Simulation summary

When tetragonal RbAg$_5$Se$_3$ in P4/nbm is calculated with r2SCAN meta-GGA, the formation energy is -0.39 eV per atom. When monoclinic CmAu$_2$Ge$_2$ in P2$_1$/m is calculated with DFT (PBEsol), the energy to lift an f electron into the empty bands, in the Hubbard-I limit is 4.2 eV. When ferrite (Fe) is calculated with DFT (PBE), the net magnetic moment is 2.17 μB per atom. Experiment gives Fe (Im-3m) a saturation moment per atom of 2.22 μB (from saturation magnetisation). We ran r2SCAN+rVV10 on orthorhombic YBiSe$_3$ in Pnma and found that its formation energy is -1.26 eV per atom. We ran r2SCAN meta-GGA on cubic KB$_6$ in Pm$\bar{3}$m and found that its density is 2.31 g/cm³, its energy above competing phases is -8 meV/atom, its cohesive energy is 5.51 eV/atom and its states at Fermi level is 0.17 per eV per atom. Experimentally, it has a density of 2.28 g/cm³ (cubic). When tetragonal La$_2$SbO$_2$ in I4/mmm is calculated with r2SCAN meta-GGA, the volume is 23.1 Å³ per atom. We ran r2SCAN meta-GGA on monoclinic Cs$_3$PO$_3$S in P2$_1$/m and found that its volume is 24.8 Å³ per atom. When orthorhombic CsTlTa$_2$O$_6$ in Imma is calculated with r2SCAN meta-GGA, the formation energy is -2.62 eV per atom.